compound  space group  case  theory  remark  result  observed
monoclinic TaNbCN  Cm  -  LAK  -  density of states within about 0.4 eV of the Fermi level 0.389 states/eV per atom  -
trigonal HfSiC2  P3m1  -  DFT-PBE  -  energy of formation -0.13 eV/atom  -
rock-salt PbSe  Fm-3m  at 4 GPa  DFT (r2SCAN)  -  theoretical smallest direct gap 0.435 eV  PbSe (rocksalt, Fm-3m) at ambient pressure: smallest direct gap 0.29 eV (300 K)
trigonal Sc2Bi2AsCl  P3m1  -  optB88-vdW  doubtful: it includes the strain energy of another functional's geometry  energy of formation -0.69 eV/atom  -
monoclinic AlB5As6  Pm  -  GFN1-xTB (tight binding)  doubtful: the gap is so narrow that the bands may be inverted  hole mass (harmonic mean over directions) 0.250 m_e  -
orthorhombic PbHgSeTe  Pmm2  -  PET-OMat-S (machine-learned potential)  -  volume 38.9 Å³/atom  -
hexagonal Cr6Ga2Al3  P63mc  -  DFT-PBE  -  largest spin moment on one atom 2.300 μB  -
monoclinic Ti2Ni2GeSi3  Pm  -  DFT-PBEsol  -  volume 13.6 Å³/atom  -